* Au4Ag in I4/m: DFT (PBEsol) elastic tensor component C33 185.8 GPa, elastic tensor component C44 41.57 GPa, polycrystalline Poisson's ratio ν (Hill average) 0.415
* Ga4PAs2Sb in I-4: HSE06 hybrid DFT unit cell dimension a 5.737 Å, unit-cell edge length c 11.46 Å, mass density 5.119 g/cm3, average nearest-neighbour interatomic distance 2.443 Å, mean bond length at the Ga site for 4-fold coordination 2.486 Å